Within r2SCAN, F on O's site next to F on O's site in wurtzite BeO [P63mc] (charge -2) (remark: leaves out electrons in basins with no nucleus) is found to have a q_Bader(O) averaged over 2 atoms 3.5 Å from the defect center of -1.71 e and a net Bader charge of one beryllium atom located 3.5 Å from the centre of the defect of 1.46 e.
A surface O atom (bonded to 2 Al, and to Hf of the adsorbate; level with the adsorbate-free surface's top heavy atom; O-Al 1.82 to 1.97 Å, O-adsorbate Hf 1.90 Å) beside the adsorbed product of the step O-H* + O-HfCl3* → (O)2HfCl2* + HCl (earlier: HfCl4 binds at O-H and loses Cl as HCl) on hydroxylated α-Al2O3(0001) (15.3 bridging OH/nm²) (adsorbed at an areal density of 0.73/nm²) was studied in r²SCAN on r²SCAN+rVV10 geometries (remark: the product may have lower forms), where its initial-state Bader charge of O (no core hole) equals -1.42 e and its Bader charge on O in the core-hole state, including the charge of the hole equals -0.84 e.
The complex formed by Nb on the Zr site and Mg on the Zr site (Nb(Zr)–Mg(Zr)) in monoclinic ZrO2 (defect charge of -1) was studied in r2SCAN, where its net Bader charge of one oxygen atom located 3.0 Å from the centre of the defect equals -1.33 e, its net Bader charge of one oxygen atom located 3.2 Å from the centre of the defect equals -1.32 e, its net Bader charge of one oxygen atom located 3.6 Å from the centre of the defect equals -1.32 e, its net Bader charge of one oxygen atom located 3.9 Å from the centre of the defect equals -1.35 e, its q_Bader(O) averaged over 2 atoms 4.1 Å from the defect center equals -1.36 e and its net Bader charge of one zirconium atom located 4.3 Å from the centre of the defect equals 2.65 e.
Within r2SCAN, the complex formed by a vacant Ge site and P on the Ge site (Va(Ge)–P(Ge)) in quartz-type GeO2 (defect charge of -3) is found to have a partial charge q from Bader analysis of one O atom 4.4 Å away from the defect center, the lower in signed value of 2 types there of -1.43 e, a partial charge q from Bader analysis of one O atom 4.4 Å away from the defect center, the higher in signed value of 2 types there of -1.27 e, a net Bader charge of one oxygen atom located 4.5 Å from the centre of the defect of -1.27 e, a net Bader charge of one oxygen atom located 5.9 Å from the centre of the defect of -1.26 e and a net Bader charge of one oxygen atom located 6.1 Å from the centre of the defect of -1.26 e.
Within r²SCAN on r²SCAN+rVV10 geometries, a surface O atom (bonded to N of the adsorbate; 2.6 Å above the adsorbate-free surface's top heavy atom) beside reacted NF3 (split into NO (with O from the slab, with no bond to the surface) and 3 × F (on Cu)) on bare Cu2O(111) (coverage 0.81 per nm²) (remark: another termination may be more stable; the surface is metastable, as it has a lower form; includes a rearrangement of the slab; other products may be lower) is found to have an initial-state Bader charge of O (no core hole) of -0.55 e.
Within r²SCAN on r²SCAN+rVV10 geometries, a surface O atom (bonded to H and Hf, and to Hf of the adsorbate; accepting an H bond from O; 0.3 Å below the adsorbate-free surface's top heavy atom) beside intact adsorbed Hf(NMe2)4 on (-111) face of monoclinic-phase HfO2 hydroxylated to 2.3 terminal and 2.3 bridging OH nm⁻² with 2.3 coadsorbed H2O nm⁻² (adsorbed at an areal density of 0.76/nm²) (remark: at best metastable, as a reacted form is lower; a bond of the surface opens) is found to have an initial-state Bader charge of O (no core hole) of -1.33 e and a Bader charge on O in the core-hole state, including the charge of the hole of -0.87 e.
Within r²SCAN on r²SCAN+rVV10 geometries, a surface O atom (bonded to 2 La, and to Si of the adsorbate; 0.1 Å above the adsorbate-free surface's top heavy atom) beside reacted SiCl4 (split into Cl3Si (on O) and Cl (on La)) on (0001)-oriented hexagonal La2O3 with a hydroxylated surface carrying 10.0 OH sites per nm² (adsorbed at an areal density of 0.83/nm²) (remark: one of several forms of this termination; the surface is metastable, as it has a lower form; other products may be lower) is found to have an initial-state Bader charge of O (no core hole) of -1.53 e.
Within r²SCAN on r²SCAN+rVV10 geometries, an O atom (bonded to H and C; donating an H bond to O) of intact adsorbed acetylacetone (enol) on bare zinc-blende ZnS(110) (adsorbed at an areal density of 0.82/nm²) is found to have an initial-state Bader charge of O (no core hole) of -1.25 e, a Bader charge on O in the core-hole state, including the charge of the hole of -0.80 e and a gain in QTAIM electron population of the adsorbate due to the core hole (exaggerates the charge transfer) of 0.16.
A surface O atom (bonded to Ti, and to Al of the adsorbate; accepting an H bond from O; 0.1 Å below the adsorbate-free surface's top heavy atom) beside the adsorbed product of the step O-H* + AlMe3 → O-AlMe2* + CH4 on hydroxylated (001) surface of anatase TiO2 with 4.7 terminal OH groups per nm² (adsorbed at an areal density of 0.78/nm²) was studied in r²SCAN on r²SCAN+rVV10 geometries (remark: the real surface's full reconstruction is left out; the product may have lower forms), where its initial-state Bader charge of O (no core hole) equals -1.27 e and its Bader charge on O in the core-hole state, including the charge of the hole equals -0.79 e.
An O atom (bonded to C, and to Si of the surface; accepting an H bond from O) of intact adsorbed butanal on non-crystalline Si2N2O with 1.7 NH2, 3.4 OH and 3.4 NH terminations per nm² (adsorbed at an areal density of 0.85/nm²) was studied in r²SCAN on r²SCAN+rVV10 geometries (remark: one small patch, and a learned potential made the glass; the surface is metastable, as it has a lower form), where its initial-state Bader charge of O (no core hole) equals -1.36 e, its Bader charge on O in the core-hole state, including the charge of the hole equals -0.79 e and its gain in QTAIM electron population of the adsorbate due to the core hole (exaggerates the charge transfer) equals 0.27.
Within r2SCAN, the complex formed by a vacant O site and Zr on the Y site (Va(O)–Zr(Y)) in cubic Y2O3 [Ia-3] (defect charge +1, Y site with CN = 6, host d(Y–O) = 2.25–2.33 Å) is found to have a net Bader charge of one oxygen atom located 4.6 Å from the centre of the defect of -1.47 e.
Within r2SCAN, La on Zr's site next to P on Si's site in ZrSiO4 [I41/amd] (charge 0, atom: O with 1 P at 1.55 Å and 2 Zr at 2.22 to 2.31 Å, 1.5 Å from the defect) is found to have a ground-state partial charge on oxygen from Bader analysis of -1.49 e and a defect-induced change in the Bader charge on oxygen of -0.01 e.
Within r²SCAN on r²SCAN+rVV10 geometries, a surface O atom (bonded to Si, and to Al of the adsorbate; 0.4 Å below the adsorbate-free surface's top heavy atom) beside the adsorbed product of the step O-AlH2(NMe3)* + O3 → O-AlH(NMe3)(OOOH)* (earlier: AlH3(NMe3) binds at O-H and loses H as H2) on (101) face of alpha-cristobalite SiO2 carrying 4.9 hydroxyls per square nanometre as single silanols (adsorbed at an areal density of 0.61/nm²) (remark: the product may have lower forms) is found to have an initial-state Bader charge of O (no core hole) of -1.62 e and a Bader charge on O in the core-hole state, including the charge of the hole of -0.89 e.
Within r²SCAN on r²SCAN+rVV10 geometries, a surface O atom (bonded to H and Si, and to Al of the adsorbate; donating an H bond to O; 0.1 Å above the adsorbate-free surface's top heavy atom) beside intact adsorbed AlMe3 on 4H-SiC(0001) with each outermost Si capped by one OH (adsorbed at an areal density of 1.02/nm²) (remark: an idealized termination) is found to have an initial-state Bader charge of O (no core hole) of -1.57 e and a Bader charge on O in the core-hole state, including the charge of the hole of -1.15 e.
The complex formed by W on the Hf site and La on the Hf site (W(Hf)–La(Hf)) in ordered Hf0.5Zr0.5O2 [Pc] (polar orthorhombic phase, Hf and Zr in alternate (001) planes, charge +1, atom: O with 1 W at 1.81 Å, 1 Zr at 2.34 Å and 1 La at 2.49 Å, 1.8 Å from the defect) was studied in r2SCAN, where its ground-state partial charge on oxygen from Bader analysis equals -1.11 e and its defect-induced change in the Bader charge on oxygen equals 0.21 e.
Within r²SCAN on r²SCAN+rVV10 geometries, an O atom (bonded to H and C) of intact adsorbed HCOOH on adsorbate-free Pd (111) facet (adsorbed at an areal density of 0.95/nm²) is found to have an initial-state Bader charge of O (no core hole) of -1.22 e, a Bader charge on O in the core-hole state, including the charge of the hole of -0.79 e and a gain in QTAIM electron population of the adsorbate due to the core hole (exaggerates the charge transfer) of 0.54.
A surface O atom (bonded to H and Sn, and to Sn of the adsorbate; donating an H bond to O; 0.1 Å above the adsorbate-free surface's top heavy atom) beside the adsorbed product of the step (O)2Sn(NMe2)2* + H2O → (O)2Sn(NMe2)(OH)* + HNMe2 (earlier: Sn(NMe2)4 binds at O-H and loses NMe2 as HNMe2, then the grafted group loses NMe2 as HNMe2 to another O-H) on hydroxylated rutile SnO2(110), with 4.7 terminal OH and 4.7 bridging OH per nm² (coverage 0.78 per nm²) was studied in r²SCAN on r²SCAN+rVV10 geometries (remark: one NMe2 had taken a further hydrogen beforehand, which the equation doesn't show; the product may have lower forms), where its initial-state Bader charge of O (no core hole) equals -1.29 e and its Bader charge on O in the core-hole state, including the charge of the hole equals -0.84 e.
Within r²SCAN on r²SCAN+rVV10 geometries, a surface O atom (bonded to Si, and to Ta of the adsorbate; accepting an H bond from N; level with the adsorbate-free surface's top heavy atom) beside intact adsorbed TaCl5 on β-Si3N4(0001) slab terminated by 6.0 OH and 6.0 NH per square nanometer of surface (adsorbed at an areal density of 0.67/nm²) (remark: the surface is metastable, as it has a lower form; a bond of the surface opens) is found to have an initial-state Bader charge of O (no core hole) of -1.45 e and a Bader charge on O in the core-hole state, including the charge of the hole of -0.87 e.
Within r²SCAN on r²SCAN+rVV10 geometries, an O atom (bonded to C, and to 2 Mo of the surface) of intact adsorbed HCHO on bare Mo(110) (coverage 0.89 per nm²) is found to have an initial-state Bader charge of O (no core hole) of -1.11 e, a Bader charge on O in the core-hole state, including the charge of the hole of -0.74 e and a gain in QTAIM electron population of the adsorbate due to the core hole (exaggerates the charge transfer) of 0.64.
Within r²SCAN on r²SCAN+rVV10 geometries, an O atom (bonded to Mo; one of 2 alike) of intact adsorbed MoO2Cl2 on AlN(10-10), with one F on each top Al and one H on each top N (adsorbed at an areal density of 1.08/nm²) is found to have an initial-state Bader charge of O (no core hole) of -0.70 e, a Bader charge on O in the core-hole state, including the charge of the hole of -0.45 e and a gain in QTAIM electron population of the adsorbate due to the core hole (exaggerates the charge transfer) of 0.12.
Within r²SCAN on r²SCAN+rVV10 geometries, an O atom (bonded to C and Si, and to Ta of the surface) of intact adsorbed SiMe3(OMe) on distorted, bare (100) slab of cubic TaN (adsorbed at an areal density of 0.65/nm²) (remark: the thin slab distorts; the surface is metastable, as it has a lower form; at best metastable, as a reacted form is lower) is found to have an initial-state Bader charge of O (no core hole) of -1.38 e.
Within r2SCAN, the complex formed by an interstitial H atom and Zr on the Ga site (H(i)–Zr(Ga)) in β-Ga2O3 (defect charge 0, Ga site with CN = 6, host d(Ga–O) = 1.94–2.07 Å) is found to have a q_Bader(O) averaged over 2 atoms 3.1 Å from the defect center of -1.33 e, a q_Bader(O) averaged over 2 atoms 3.5 Å from the defect center of -1.30 e, a q_Bader(Ga) averaged over 2 atoms 3.5 Å from the defect center of 2.00 e, a net Bader charge of one gallium atom located 3.8 Å from the centre of the defect of 1.91 e, a net Bader charge of one gallium atom located 3.9 Å from the centre of the defect of 2.00 e and a net Bader charge of one gallium atom located 4.2 Å from the centre of the defect of 1.99 e.
An O atom (in ClMoO2; bonded to Mo) of reacted MoO2Cl2 (split into ClMoO2 (on O and Zn) and Cl (on Zn)) on bare wurtzite ZnO(10-10) surface (adsorbed at an areal density of 0.75/nm²) was studied in r²SCAN on r²SCAN+rVV10 geometries (remark: other products may be lower), where its initial-state Bader charge of O (no core hole) equals -0.74 e, its Bader charge on O in the core-hole state, including the charge of the hole equals -0.49 e and its gain in QTAIM electron population of the adsorbate due to the core hole (exaggerates the charge transfer) equals 0.50.
an extra O atom in amorphous Cu50Ta50 (in one cell, at the highest saddle of the easiest endless path, with nearby atoms Cu 1.93, Ta 2.01, Ta 2.06, Ta 2.36 Å away) was studied in r2SCAN (remark: a learned potential made the glass), where its Bader charge on O equals -1.26 e, its approximate partial volume of O equals 8.8 Å³ and its maximum host-atom displacement d_max (found for tantalum) equals 0.52 Å.